First-principles data

ZrSn₂Te₆ [C2/m]; MACE-MPA-0 (machine-learned potential) (remark: doubtful: it includes the strain energy of another functional's geometry); heat of formation -0.4 eV per atom
Na₂ZnSnSe₃S [Cm]; r2SCAN meta-GGA; heat of formation -0.9 eV per atom
MgPb3S4 [P3m1]; DFT-LDA; heat of formation -0.6 eV per atom
TaW₃C₂N₂ [P3m1]; MS0 (remark: doubtful: it includes the strain energy of another functional's geometry); heat of formation -0.1 eV per atom
BaCo₂B₂ [I4/mmm]; vdW-DF-cx; heat of formation -0.3 eV per atom
Rh₄NiRuAl₆ [I4/mmm]; PET-OMat-S (machine-learned potential); heat of formation -1.0 eV per atom
WMoRu₂ [P4/mmm]; SOGGA; heat of formation 0.1 eV per atom
ScPtGa [P6̄m2]; HSE06 hybrid DFT; heat of formation -1.1 eV per atom
Hg4SSe3 [Pmmm]; r2SCAN meta-GGA; heat of formation -0.1 eV per atom
K2HfTaO6 [Fm-3m]; DFT-LDA; heat of formation -3.0 eV per atom
V₂S₅ [P2₁/m]; r2SCAN+D3(BJ); heat of formation -0.7 eV per atom
Sc₂Ni₂Ga [Immm]; optB88-vdW (remark: doubtful: it includes the strain energy of another functional's geometry); heat of formation -0.6 eV per atom
TaB₂F₈ [C2/m]; rVV10; heat of formation -2.4 eV per atom
Re₃S₅Se [P3m1]; optPBE-vdW; heat of formation -0.3 eV per atom
MgHg4SeTe4 [Imm2]; DFT-LDA (remark: doubtful: it includes the strain energy of another functional's geometry); heat of formation -0.3 eV per atom
Ga4Al3NP6 [R3m]; SevenNet-0 (machine-learned potential); heat of formation -0.5 eV per atom
NiAuSn₂ [P3̄m1]; rMS-RPBEl (remark: doubtful: it includes the strain energy of another functional's geometry); heat of formation -0.3 eV per atom
Cu₂Zn₄GeSi [P6̄m2]; DFT-LDA (remark: doubtful: it includes the strain energy of another functional's geometry); heat of formation 0.1 eV per atom
Fe₂Al₃Ga [C2]; r2SCAN meta-GGA; heat of formation -0.1 eV per atom
RuPdNi₂ [P4/mmm]; DFT (PBEsol); heat of formation 0.2 eV per atom
LaZr₅Al₄ [P4/mmm]; DFT (PBEsol); heat of formation -0.3 eV per atom
ZrNbN₂ [Pmma]; MS-B86bl; heat of formation -1.3 eV per atom
Cd₄In₆O₁₂Te [I4̄3m]; r2SCAN+D3(BJ)-ATM (remark: doubtful: it includes the strain energy of another functional's geometry); heat of formation -1.4 eV per atom
Pd₄Cu₂InSn [Cmmm]; optB88-vdW; heat of formation -0.4 eV per atom
Ag₂TeS₃ [Cc]; PET-OMAD-S (machine-learned potential); heat of formation 0.0 eV per atom
BaSrCa₄P₄ [C2/m]; PBEsol+D3(BJ) (remark: doubtful: it includes the strain energy of another functional's geometry); heat of formation -1.1 eV per atom
InSbS₄ [I4̄]; PBEsol+D3(BJ) (remark: doubtful: it includes the strain energy of another functional's geometry); heat of formation -0.3 eV per atom
In2AlP2N [P3m1]; DFT (PBEsol); heat of formation -0.1 eV per atom
SrCaCd2 [Amm2]; r2SCAN meta-GGA; heat of formation -0.3 eV per atom
Cs₂ZrBr₆ [P3̄m1]; DFT-LDA; heat of formation -2.2 eV per atom [experiment: Cs2ZrBr6 (Fm-3m): formation enthalpy -1665 kJ/mol (298 K)]
AlSbO4 [Cmmm]; HSE06 hybrid DFT (remark: doubtful: it includes the strain energy of another functional's geometry); heat of formation -2.2 eV per atom
CsAlTe₂ [C2/c]; DFT (PBEsol); heat of formation -0.8 eV per atom